First-principles data

Crystal, Symmetry, Case, Method, Palladium vacancy energy E_vac with the random-phase approximation (RPA) correction [eV]
SmPd2Al3, P6/mmm, neutral Pd vacancy, r2SCAN with the RPA's correction, 2.45
Pd3Pb, Pm-3m, neutral Pd vacancy, r2SCAN with the RPA's correction, 1.39